Calculated properties

The point defect Mo_Cr in α-chromium (substituted fraction x = 1/32) was studied in DFT-PBE (remark: doubtful), where its average DOS within approximately ±0.4 eV of the Fermi level equals 0.779 states/eV per atom.

Sr4PtAu3As4 (P63/mmc) was studied in DFT (LDA), where its average DOS within approximately ±0.4 eV of the Fermi level equals 0.190 states/eV per atom.

Within DFT (LDA), the point defect Ge_Si (10-fold site) in Ti3NiSi4 (Pm) (doped with 6.25% germanium) is found to have an average DOS within approximately ±0.4 eV of the Fermi level of 0.508 states/eV per atom.

Within PBE+D3(BJ), the point defect Ta_Sn in SnPtTe4 (P2/m) (substituted fraction x = 1/4) is found to have an average DOS within approximately ±0.4 eV of the Fermi level of 0.492 states/eV per atom.

NiAg3Al6 (P-3m1) was studied in DFT-PBEsol, where its average DOS within approximately ±0.4 eV of the Fermi level equals 0.267 states/eV per atom and its E_mix (ref. Ag2Al3 and Ni2Al3, both P-3m1) equals 14.39 meV atom⁻¹.

Within DFT-PBE, a neutral Al vacancy (site 7 of 7) in Ti4NiAl11 (P4mm) (32-atom cell) is found to have an average DOS within approximately ±0.4 eV of the Fermi level of 0.598 states/eV per atom, a spin polarization near E_F of -0.38 % and a maximum spin magnetic moment on a single atom of 0.158 Bohr magnetons.

The point defect Hf_Li in body-centered cubic lithium (substituted fraction x = 1/54) was studied in PW91, where its average DOS within approximately ±0.4 eV of the Fermi level equals 0.526 states/eV per atom.

Within DFT-PBE, spinel CuTi2S4 (remark: doubtful) is found to have an average DOS within approximately ±0.4 eV of the Fermi level of 0.482 states/eV per atom.

Within DFT-PBE, CoCuSi4 (R-3m) is found to have an average DOS within approximately ±0.4 eV of the Fermi level of 0.295 states/eV per atom.

The point defect Sc_V in Zr3VC4 (Pm-3m) (substituted fraction x = 1/4) was studied in DFT-PBEsol, where its average DOS within approximately ±0.4 eV of the Fermi level equals 0.221 states/eV per atom.

Within DFT (LDA), the point defect C_Si^× (site 2 of 4) in Si4CGe3 (R3m) (32-atom supercell) is found to have an average DOS within approximately ±0.4 eV of the Fermi level of 0.106 states/eV per atom.

Within DFT (LDA), a neutral Si vacancy (next to 2 Nb, 5 Si and 3 W) in NbW2MoSi8 (P2/m) (24-atom cell) is found to have an average DOS within approximately ±0.4 eV of the Fermi level of 0.396 states/eV per atom.

Within DFT (LDA), the point defect V_O^× (next to 2 Ir and 1 Rh) in RhIrO4 (Cmmm) (24-atom supercell) is found to have an average DOS within approximately ±0.4 eV of the Fermi level of 0.459 states/eV per atom.

The point defect Cu_As^× in ZrCuSiAs (P4/nmm) (32-atom supercell) was studied in DFT (LDA), where its average DOS within approximately ±0.4 eV of the Fermi level equals 0.237 states/eV per atom.

Within DFT-PBEsol, the point defect Ge_In in LiIn3 (Pm-3m) (substituted fraction x = 1/24) is found to have an average DOS within approximately ±0.4 eV of the Fermi level of 0.371 states/eV per atom.

Within RPBE, a neutral In-on-Ga antisite in In2GaSb3 (P3m1) (24-atom cell) (remark: doubtful) is found to have an average DOS within approximately ±0.4 eV of the Fermi level of 0.030 states/eV per atom.